Q: What does LDA give for ordered PtBr2.5Cl0.5I [Cm] (remark: doubtful: it includes the strain energy of another functional's geometry)?
A: The formation energy is -0.6 eV/atom.